{"compound": "tantalum niobium nitride TaNb₄N₅", "space_group": "Cm", "system": "+1.5% biaxial strain in the (001) plane", "method": "rev-vdW-DF2", "N(E) within ~0.2 eV of E_F [states/eV per atom]": 0.102}
{"compound": "RuO₂ (ruthenium oxide)", "space_group": "P4₂/mnm", "method": "DFT-PBE", "N(E) within ~0.2 eV of E_F [states/eV per atom]": 0.596}
{"compound": "NbMnPb2Si2", "space_group": "C2/m", "method": "DFT-PBEsol", "N(E) within ~0.2 eV of E_F [states/eV per atom]": 0.614, "spin polarisation in the vicinity of the Fermi level [%]": -22.83, "maximum local spin moment [μ_B]": 3.412}
{"compound": "ZrSiGe", "space_group": "F222", "method": "DFT (LDA)", "N(E) within ~0.2 eV of E_F [states/eV per atom]": 0.350}
{"compound": "NiGe (nickel monogermanide)", "space_group": "Pm3̄m", "method": "PBE+rVV10L", "N(E) within ~0.2 eV of E_F [states/eV per atom]": 0.527, "mean Fermi velocity ⟨v_F⟩ [10⁵ m/s]": 6.350}
{"compound": "rhombohedral BiFeO3", "space_group": "R3c", "system": "-4.5% biaxial strain in the (0001) plane", "method": "SCAN", "remark": "not the ground state", "N(E) within ~0.2 eV of E_F [states/eV per atom]": 0.306, "spin polarisation in the vicinity of the Fermi level [%]": -29.73, "maximum local spin moment [μ_B]": 3.952, "experiment": "unstrained BiFeO3 (R3c): ordered moment 3.75 μB (for Fe)"}
{"compound": "tantalum vanadium nitride TaVN₂", "space_group": "P6̄m2", "system": "at 3 GPa", "method": "DFT (LDA)", "N(E) within ~0.2 eV of E_F [states/eV per atom]": 0.111}
{"compound": "AgIn", "space_group": "P-3m1", "method": "DFT-PBEsol", "remark": "doubtful: the k-mesh, or the interpolation on it, may be too coarse", "N(E) within ~0.2 eV of E_F [states/eV per atom]": 0.377, "mean Fermi velocity ⟨v_F⟩ [10⁵ m/s]": 8.991}
{"compound": "Fe-Pt-Au compound Fe₆PtAu", "space_group": "P4/mmm", "method": "DFT (LDA)", "N(E) within ~0.2 eV of E_F [states/eV per atom]": 1.215, "spin polarisation in the vicinity of the Fermi level [%]": -29.74, "maximum local spin moment [μ_B]": 2.554}
{"compound": "Si5Ge2Sn3", "space_group": "R3m", "system": "-1.5% biaxial strain in the (0001) plane", "method": "DFT-PBE", "remark": "doubtful", "N(E) within ~0.2 eV of E_F [states/eV per atom]": 0.167}
{"compound": "Nb2CN", "space_group": "P-3m1", "system": "+2% biaxial strain in the (0001) plane, other dimensions held", "method": "DFT-PBEsol", "N(E) within ~0.2 eV of E_F [states/eV per atom]": 0.462, "ΔE vs. the undeformed cell [meV/atom]": 19.18, "mean in-plane stress σ_∥ (positive = tensile) [GPa]": 14.16}
{"compound": "TiSnAs₂Se₂", "space_group": "Imm2", "system": "on the lattice of TiSnAs2Te2", "method": "DFT-PBE", "N(E) within ~0.2 eV of E_F [states/eV per atom]": 0.773}